DFT results

compound; system; functional; remark; E(+4/+3) − E_V(β-Ga2O3) [eV]
V_O + 2H defect close to the β-Ga2O3(-201)/amorphous Al2O3 interface; 3.1 Å into the amorphous Al2O3 from interface 1; r²SCAN; "one site in one model; one charge is only metastable; the passivant doesn't stay bonded at the defect; its depth differs with its charge; the same calculation in HSE06 missed its lab check"; 3.87